r2SCAN meta-GGA gives hexagonal Mg₅Au [#189] a volume of 20 A^3/atom.
r2SCAN meta-GGA gives Zr3Tc2Cu [P4/mmm] a volume of 18 A^3/atom.